N dangling bond (backed by two Si) near the interface of Si3N4 on GaN(1-100), 3.4 Å from interface 2 on the amorphous Si3N4 side; HISS (remark: one site in one model; the same calculation in HSE06 missed its lab check); thermodynamic charge-state transition energy (+1/0) from the valence band top of GaN 2.34 eV; thermodynamic charge-state transition energy (0/-1) from the valence band top of GaN 2.69 eV
oxygen-vacancy–fluorine complex near the interface of SiO2-capped polar GaN, amorphous SiO2 on GaN(0001) (Ga face), interface no. 1, 1.2 Å from the interface into the SiO2; hybrid DFT (HSE06) (remark: one site in one model; includes a wider rearrangement of the stack; this method missed its lab check); thermodynamic charge-state transition energy (+1/-1) from the valence band top of GaN 3.00 eV
near-interface V_O–F defect in the Al2O3/GaN(0001) stack, amorphous Al2O3 on GaN(0001) (Ga face), interface no. 1, 1.1 Å from the interface into the Al2O3; HISS (remark: one site in one model; a metastable level in HSE06; its depth differs with its charge; the same calculation in HSE06 missed its lab check); thermodynamic charge-state transition energy (0/-1) from the valence band top of GaN 3.78 eV